At the DFT-HSE06 level, a (001) slab of trirutile Cr2TeO6 (t_film = 13.7 Å) shows an ionisation energy of 8.32 eV.
At the PBEsol+D3(BJ) level, a 2D slab of InGeTe3 (space group #162) (4-layer slab) shows an ionisation energy of 5.21 eV.
At the DFT (LDA) level, a (100) slab of Ca2B2SiO7 (space group #113) (t_film = 10.6 Å) shows an ionisation energy of 6.31 eV.
At the HSE12 level, a (11-20) slab of BaVRuO6 (space group #149) (t_film = 10.2 Å) (remark: not the ground state) shows an ionisation energy of 6.84 eV.
According to DFT-PBEsol, a 2D slab of Pt3TeS4Se (remark: doubtful) has an ionisation energy of 5.44 eV.
At the DFT (LDA) level, a (11-20) slab of Ga4NP2As (space group #156) (t_film = 3.7 Å) shows an ionisation energy of 5.76 eV.
At the DFT-HSE06 level, a (11-20) slab of RbHS (space group #160) (t_film = 15.5 Å) shows an ionisation energy of 5.31 eV.
According to DFT-r2SCAN, a (11-20) slab of CuInO3 (space group #160) (t_film = 6.8 Å) has an ionisation energy of 5.97 eV.
According to GAM, a sheet of Mg2Al2Se3Te2 (space group P-3m1) (2 layers) has an ionisation energy of 4.91 eV.
According to DFT-r2SCAN, a (100) slab of Zn5S2Te3 (space group #119) (t_film = 6.2 Å) has an ionisation energy of 5.34 eV.
According to DFT-HSE06, a (010) slab of Mg2C3 (space group #12) (t_film = 7.0 Å) has an ionisation energy of 4.52 eV.
At the DFT-PBEsol level, a (11-20) slab of RbZnP (space group #187) (t_film = 12.2 Å) shows an ionisation energy of 3.54 eV.
According to optB88-vdW, the (100) surface of CuBiS2 (space group Fdd2) (7.6 Å film) has an ionisation energy of 4.61 eV.
At the DFT-HSE06 level, a (100) slab of CsAc2F7 (space group #65) (t_film = 3.9 Å) shows an ionisation energy of 8.93 eV.
According to DFT-r2SCAN, a (11-20) slab of Ba2BiI (space group #166) (t_film = 12.6 Å) has an ionisation energy of 3.31 eV.
At the BEEF-vdW level, the (001) surface of CaSe2O5 (space group C2/c) (8.0 Å film) shows an ionisation energy of 6.68 eV.
According to MGGAC, a 2D slab of HfZrS3Se (space group #12) (5-layer slab) (remark: doubtful) has an ionisation energy of 6.82 eV.
At the HISS level, a 2D slab of AuAsTe (space group #29) (2-layer slab) shows an ionisation energy of 5.19 eV.
According to DFT-r2SCAN, the (010) surface of Sc2S2Te (space group Immm) (12.6 Å film) has an ionisation energy of 5.59 eV.
At the DFT-r2SCAN level, a (110) slab of AcOH (space group #216) (t_film = 10.3 Å) shows an ionisation energy of 4.25 eV.
At the vdW-DF-cx level, a substitutional Ni impurity at the Co site (NiCo) in a sheet of AuCoF6 (on 1 of 4 sublattice sites) shows an ionisation energy of 7.82 eV.
According to DFT-r2SCAN, a (010) slab of Cd4S3Te (space group #8) (t_film = 6.4 Å) has an ionisation energy of 6.05 eV.
At the DFT-HSE06 level, a (110) slab of Pb3Sn2S3Se2 (space group #107) (t_film = 5.9 Å) shows an ionisation energy of 4.68 eV.
According to sX-LDA, the (11-20) surface of ScPo (space group P63/mmc) (8.0 Å film) (remark: doubtful: this k-mesh is coarse for a metal) has an ionisation energy of 3.71 eV.
According to HISS, a (100) slab of Sr2NiO3Cl (space group #129) (t_film = 7.6 Å) has an ionisation energy of 6.33 eV.
At the HSE06+D3 level, a 2D slab of Bi3Sb3S2Te7 (space group #1) (2-layer slab) (remark: doubtful) shows an ionisation energy of 5.08 eV.
According to DFT-HSE06, a (001) slab of NaCrF6 (space group #225) (t_film = 12.2 Å) has an ionisation energy of 10.11 eV.
According to optB88-vdW, the (010) surface of α-Rb2Te (space group Pnma) (5.5 Å film) has an ionisation energy of 2.76 eV. In experiments on Rb2Te (phase not stated), the ionisation energy is 3.7 eV (photoemission threshold).
According to HISS, a (001) slab of Pb2O3 (space group #62) (t_film = 8.8 Å) has an ionisation energy of 5.98 eV.
According to PBEsol+D3, a (100) slab of CaAuBiSe3 (space group #11) (t_film = 15.1 Å) has an ionisation energy of 4.78 eV.
At the DFT-PBEsol level, the (10-10) surface of Be3ZnCd2Se3Te3 (space group P31m) (18.3 Å film) shows an ionisation energy of 5.34 eV.
At the DFT-HSE06 level, a (11-20)-oriented film of BaCdOS (~8 Å thick, indexed on the ordered crystal's axes, outermost Ba replaced by Sr) shows an ionisation energy of 5.64 eV.